ordered HgS0.25Se0.25Te0.5 (#166), under an applied pressure of 1.5 GPa by DFT-r2SCAN → lowest optical phonon at the zone centre (negative if imaginary) -79.74 cm⁻¹